First-principles data

Task: estimate the r²SCAN+rVV10 result for melt-quenched amorphous (HfO2)0.56(ZrO2)0.44 (remark: a learned potential made the glass).
Answer: density d 7.72 g/cc